DD-r²SCAN gives W on Hf's site next to interstitial H in monoclinic HfO2 [P21/c] (net spin 0 μB at charge +3 and 1 μB at charge +2) (remark: the pair isn't bound at some charges; such barriers missed their lab check, and real ones can be far lower) a Marcus barrier for conduction-band electron capture by the +3 charge state of 1.88 eV.
DD-r²SCAN predicts that the Si-B pair (Si_N–B_Si) in beta-trisilicon tetranitride [P6₃/m] (on the N site with 3 Si neighbours at a mean 1.73 Å, net spin 0 μB at charge 0 and 1 μB at charge -1) (remark: the same atoms are lower as another defect; one charge is never the lowest (negative U); such barriers missed their lab check, and real ones can be far lower) has a Marcus barrier for conduction-band electron capture by the 0 charge state of 0.13 eV.
DD-r²SCAN predicts that Si on Al's site next to a vacancy of Al in wurtzite AlN [P63mc] (net spin 2 μB at charge 0 and 1 μB at charge -1) (remark: such barriers missed their lab check, and real ones can be far lower) has a Marcus activation energy for hole capture by the defect in charge state -1 of 0.94 eV.
DFT-HSE06 predicts that the vacancy-Cd pair (V_Ga–Cd_Ga) in wurtzite gallium mononitride (net spin 2 μB at charge 0 and 3 μB at charge -1, in a metastable form at charge 0) (remark: the same atoms are lower as another defect; may be a broken-symmetry spin state; the spin is unsure; the carrier changes its orbital on the way; such barriers missed their lab check, and real ones can be far lower) has a Marcus activation energy for hole capture by the defect in charge state -1 of 0.18 eV.
DD-r²SCAN predicts that the H interstitial in cubic yttrium sesquioxide [Ia-3] (net spin 1 μB at charge 0 and 0 μB at charge -1, in a metastable form at charge 0) (remark: one charge is never the lowest (negative U); the host also self-traps holes; such barriers missed their lab check, and real ones can be far lower) has a Marcus activation energy for hole capture by the defect in charge state -1 of 0.16 eV.
DD-r²SCAN predicts that a Ti vacancy in anatase titanium(IV) oxide (net spin 1 μB at charge -1 and 0 μB at charge -2, in a metastable form at charge -1) (remark: one charge is never the lowest (negative U); the carrier changes its orbital on the way; the host also self-traps holes; such barriers missed their lab check, and real ones can be far lower) has a Marcus activation energy for hole capture by the defect in charge state -2 of 0.00 eV.
DFT-r2SCAN gives F on O's site next to interstitial H in HfZrO4 [Pc] (on the O site with 1 Hf + 2 Zr neighbours at a mean 2.11 Å, net spin 1 μB at charge +1 and 0 μB at charge 0, in a metastable form at charge +1) (remark: one charge is never the lowest (negative U); from an extrapolated curve; such barriers missed their lab check, and real ones can be far lower) a Marcus barrier for conduction-band electron capture by the +1 charge state of 0.43 eV.
DFT-r2SCAN predicts that Cu on Si's site in Si2N2O [Cmc21] (net spin 2 μB at charge -1 and 1 μB at charge -2) (remark: such barriers missed their lab check, and real ones can be far lower) has a Marcus activation energy for hole capture by the defect in charge state -2 of 1.22 eV.
DFT-r2SCAN gives As on Si's site next to interstitial N in diamond cubic Si [Fd-3m] (net spin 0 μB at charge +2 and 1 μB at charge +1) (remark: one charge is never the lowest (negative U); the pair isn't bound at some charges; other motions may carry the capture; one charge would lose its carrier to a band; such barriers missed their lab check, and real ones can be far lower) a Marcus barrier for conduction-band electron capture by the +2 charge state of 1.13 eV.
DFT-HSE06 predicts that a vanadium-for-Si substitution next to a Cl-for-C substitution in 4H-carborundum (on the quasi-cubic site of C and the quasi-cubic site of Si, net spin 1 μB at charge +3 and 2 μB at charge +2) (remark: such barriers missed their lab check, and real ones can be far lower) has a Marcus barrier for conduction-band electron capture by the +3 charge state of 2.05 eV and a Marcus activation energy for hole capture by the defect in charge state +2 of 0.01 eV.
DFT-r2SCAN predicts that the H-C pair (Hᵢ–C_O) in beta-gallium sesquioxide [C2/m] (on the O site with 3 Ga neighbours at a mean 1.91 Å, net spin 0 μB at charge +3 and 1 μB at charge +2, in a metastable form at charge +3) (remark: it has rearranged away from the named sites; one charge is never the lowest (negative U); one vibration describes it poorly; the host also self-traps holes; from an extrapolated curve; such barriers missed their lab check, and real ones can be far lower) has a Marcus activation energy for hole capture by the defect in charge state +2 of 0.09 eV.
HISS gives the vacancy-Hf pair (V_O–Hf_In) in cubic diindium trioxide (on the In site with 6 O neighbours at a mean 2.19 Å, net spin 0 μB at charge +3 and 1 μB at charge +2) (remark: the pair isn't bound at some charges; the host also self-traps holes; from an extrapolated curve; such barriers missed their lab check, and real ones can be far lower) a Marcus activation energy for hole capture by the defect in charge state +2 of 1.18 eV.
DFT-r2SCAN predicts that the N interstitial in baddeleyite (zirconium(IV) oxide) (net spin 1 μB at charge -2 and 0 μB at charge -3) (remark: one charge is never the lowest (negative U); the carrier changes its orbital on the way; the host also self-traps holes; such barriers missed their lab check, and real ones can be far lower) has a Marcus activation energy for hole capture by the defect in charge state -3 of 0.07 eV.
HISS predicts that a S-on-Zn antisite defect in sphalerite (zinc monosulfide) (net spin 0 μB at charge +2 and 1 μB at charge +1) (remark: the spin is unsure; a lower electronic state was found; such barriers missed their lab check, and real ones can be far lower) has a Marcus barrier for conduction-band electron capture by the +2 charge state of 1.00 eV, a classical hole capture barrier at charge +1 from the configuration coordinate diagram of 0.09 eV and a Marcus activation energy for hole capture by the defect in charge state +1 of 0.08 eV.
HISS gives B on Ge's site next to a vacancy of Ge in diamond-cubic Ge [Fd-3m] (net spin 0 μB at charge -1 and 1 μB at charge -2) (remark: the spin is unsure; the pair isn't bound at some charges; such barriers missed their lab check, and real ones can be far lower) a Marcus barrier for conduction-band electron capture by the -1 charge state of 0.38 eV.